A lead-on-bismuth substitution in hexagonal Zr6CuBi2 (P-62m) (25% Pb) was studied in r²SCAN, where its lattice constant a equals 7.833 angstrom, its c equals 3.798 angstrom, its mean distance between the dopant and its 9 nearest neighbours equals 3.055 angstrom and its change in average atomic volume equals -0.092 %. a monoclinic Cu2SiTe3(0 1 0) slab (Cc) (18.7 Å film) was studied in HSE, where its EA equals 4.94 eV. Within r²SCAN, the (10-10) surface of TaN (P-62m) (7.5 Å film) is found to have a mean nearest-neighbor separation of 2.087 angstrom, a vertical distance between the film's topmost and bottommost nuclei of 5.639 angstrom and a shortest nearest-neighbor distance of 2.048 angstrom. The neutral indium vacancy (site 2 of 3) in tetragonal Rh5In7 (I4mm) (36-atom cell, Rh-rich) was studied in r²SCAN, where its formation energy E_f equals 1.69 eV. Within r²SCAN, a cadmium-on-aluminum substitution (3-fold site) in monoclinic PdAl3 (P2_1/m) (5.56% Cd) is found to have a density of states within about 0.4 eV of the Fermi energy of 0.255 states/eV per atom. zircon-type EuCrO4 was studied in r²SCAN, where its total magnetic moment per atom equals 1.17 μB per atom. Within DFT-LDA, CoPTe (P213) (remark: doubtful: it includes the strain energy of another functional's geometry) is found to have an E_f of -0.32 eV/atom. Within GGA-PBEsol, ScRh6As4 (P-6m2) is found to have a density of states within about 0.4 eV of the Fermi energy of 0.531 states/eV per atom. Within HSE12, an orthorhombic ZrMnP(0 1 0) slab (Pnma) (7.2 Å film) is found to have a total magnetic moment per atom of 1.12 μB per atom. a monoclinic MgY2Te4(0 0 1) slab (C2/m) (13.1 Å film) was studied in HISS, where its IP equals 5.19 eV. hexagonal CaC6 (P6_3/mmc) was studied in r²SCAN+SOC, where its density of states within about 0.4 eV of the Fermi energy equals 0.186 states/eV per atom. The (001) surface of In6GaBi2 (C2/m) (7.9 Å film) was studied in DFT-LDA (remark: doubtful: it includes the strain energy of another functional's geometry), where its surface energy γ equals 0.44 J m-2. The neutral tungsten vacancy (site 1 of 4) in rhombohedral TaW4S9Te (R3m) (45-atom cell) was studied in rVV10, where its density of states within about 0.4 eV of the Fermi energy equals 0.196 states/eV per atom. Within EV93, Cl substituting for O (next to 2 Bi and 1 In) in InBiO4 (Cmmm) (1 in 16) is found to have a theoretical largest spacing between adjacent energy levels near the Fermi level of 1.352 eV and a theoretical ε(lowest unoccupied) − ε(highest occupied) of 0.000 eV. Within HISS, an iodine-on-selenium substitution (site 5 of 5) in trigonal ZrPt3Se5Te3 (P3m1) (1 in 15) is found to have a density of states within about 0.4 eV of the Fermi energy of 0.270 states/eV per atom. monoclinic Ba3AgAu3In2 (Cm) was studied in GGA-PBEsol, where its E_f equals -0.55 eV/atom. Within PBEsol+U, a tin-on-iodine substitution (site 2 of 2) in a sheet of LiInI4O12 (1 in 8) is found to have a theoretical largest spacing between adjacent energy levels near the Fermi level of 1.826 eV and a theoretical ε(lowest unoccupied) − ε(highest occupied) of 0.568 eV. Within GGA-PBEsol, trigonal LaYCu2Si2 (P-3m1) (remark: without LO-TO splitting) is found to have an ω_max(Γ) of 319 1/cm. A (0 0 1)-oriented surface of tetragonal iron trialuminide (FeAl3) (P4_2/mnm) (9.4 Å film) was studied in r²SCAN, where its theoretical band gap equals 0.00 eV. tetragonal Hf8Al (I4/mmm) was studied in PET-OMat-S (machine-learned potential), where its bulk elastic modulus equals 98 GPa. Within r²SCAN+D4, the neutral cesium vacancy (next to 2 As, 4 Ca, 4 Cs and 4 P) in tetragonal Cs2Ca2PAs (P4mm) (48-atom cell) is found to have a total spin magnetic moment of the cell of 1 Bohr magnetons and a maximum spin magnetic moment on a single atom of 0.061 Bohr magnetons. Ag substituting for Ca in CaTi2O4 (Cmcm) (1 in 6) was studied in MS-B86bl (remark: doubtful: it includes the strain energy of another functional's geometry), where its substitution energy equals 4.22 eV. tetragonal Ta4CoIr5Al6 (I-42m) was studied in GGA-PBEsol, where its density ρ equals 13.42 g/cm3, its mean nearest-neighbor separation equals 2.661 angstrom, its lattice constant a equals 5.514 angstrom, its c equals 15.52 angstrom, its avg. distance from Co to its 12 NNs equals 2.735 angstrom and its avg. distance from Ir to its 12 NNs equals 2.759 angstrom. Within GGA-PBEsol, the neutral iron vacancy (next to 3 Fe, 1 Mn and 8 Ni) in monoclinic Mn2Fe3Ni5 (P2/m) (30-atom cell) (remark: doubtful: the cells may be in different spin or electronic states, so their differences needn't come from the stated change) is found to have a density of states within about 0.4 eV of the Fermi energy of 1.005 states/eV per atom. A (1 1 0)-oriented surface of tetragonal plumbic oxide (PbO2) (I4/m) (15.9 Å film) was studied in GGA-PBEsol, where its IP equals 7.72 eV. Within r²SCAN+rVV10, Co substituting for Cu in CuCNS (P63mc) (1 in 8) is found to have a total spin magnetic moment of the cell of 2 Bohr magnetons and a maximum spin magnetic moment on a single atom of 1.684 Bohr magnetons. A carbon-on-germanium substitution in orthorhombic copper metagermanate (1 in 6) was studied in MS-B86bl (remark: not the ground state), where its total spin magnetic moment of the cell equals 1.918 Bohr magnetons and its maximum spin magnetic moment on a single atom equals 0.662 Bohr magnetons. Within r²SCAN, a tetragonal Ca2LaCu(1 1 0) slab (P4mm) (5.1 Å film) is found to have a density of states within about 0.2 eV of the Fermi energy of 0.883 states/eV per atom. an orthorhombic HfFeB4(0 1 0) slab (Cmmm) (9.0 Å film) was studied in WC, where its density of states within about 0.2 eV of the Fermi energy equals 0.359 states/eV per atom. Within r²SCAN+rVV10, Pt substituting for Ag in Ag (Fm-3m) (6.25% Pt) is found to have a density of states within about 0.4 eV of the Fermi energy of 0.266 states/eV per atom. Within r²SCAN, a silver-on-hafnium substitution in cotunnite hafnium(IV) oxide (Pnma) (25% Ag) is found to have a theoretical largest spacing between adjacent energy levels near the Fermi level of 3.291 eV and a theoretical ε(lowest unoccupied) − ε(highest occupied) of 0.000 eV. In experiments on undoped HfO2 (phase not stated), the band gap is 5.8 eV. A neutral Cu vacancy (next to 3 Ca and 6 In) in CaCuIn (P31m) (27-atom cell) was studied in r²SCAN, where its average outward displacement of the defect's nearest neighbors equals 0.018 angstrom and its maximum host-atom displacement equals 0.156 angstrom.